Simulation summary

hybrid DFT (HSE06) gives the carbon–magnesium complex (C_O–Mg_Si) in alpha-quartz SiO2 (charge -1, spin 1/2, about C1 symmetry, nucleus: C with 1 O at 1.40 Å, 1 Si at 1.79 Å and 1 Mg at 2.06 Å, part of the defect and with the most spin) an A(¹³C) principal value (smallest in magnitude) of 13.5 MHz, a ¹³C hyperfine principal value A2 (intermediate in magnitude) of 18.8 MHz, a largest-magnitude principal value of the ¹³C hyperfine tensor of 222 MHz and a core-polarization correction to the ¹³C Fermi-contact hyperfine coupling of -77.2 MHz.